We ran r2SCAN on HSE06 geometries on Ga on In's site next to Mo on In's site in bixbyite In2O3 (space group Ia-3) (charge +1, spin 1, on the In site with 6 O at a mean 2.18 Å and the In site with 6 O at a mean 2.19 Å, about C1 symmetry, nucleus: Mo with 6 O at 2.00 to 2.17 Å, part of the defect and with the most spin) (remark: transition-metal guests' couplings missed their lab check; the orbital term is left out, and may be large) and found that its isotropic ⁹⁵Mo hyperfine coupling a is 74.5 MHz and its anisotropic ⁹⁵Mo hyperfine constant b (A∥ = a + 2b) is -9.02 MHz.
We ran PBEsol on HSE06 geometries on a molybdenum-on-zirconium substitution in monoclinic ZrO2 (charge 0, spin 1, about C1 symmetry, nucleus: Mo with 7 O at 2.02 to 2.21 Å, part of the defect and with the most spin) (remark: transition-metal guests' couplings missed their lab check; the orbital term is left out, and may be large) and found that its isotropic ⁹⁵Mo hyperfine coupling a is 61.7 MHz and its anisotropic ⁹⁵Mo hyperfine constant b (A∥ = a + 2b) is -9.11 MHz.